Computed values

Calculations on MgNi$_{2}$F$_{6}$ (space group P4$_{2}$/mnm) (temperature: 300) with r2SCAN+U yield a Γ$_{4ph}$/Γ$_{total}$ of heat-carrying phonons at 300 K (r2SCAN+U, BTE) of 7.5 % and a MFP above which phonons contribute half of κ$_{L}$ at 300 K from the Boltzmann transport equation with r²SCAN+U of 29.1 nm.
With r2SCAN+U, we obtain for MnVO$_{4}$ (space group Pnma) (temperature: 300) a Γ$_{4ph}$/Γ$_{total}$ of heat-carrying phonons at 300 K (r2SCAN+U, BTE) of 5.1 % and a MFP above which phonons contribute half of κ$_{L}$ at 300 K from the Boltzmann transport equation with r²SCAN+U of 19.0 nm.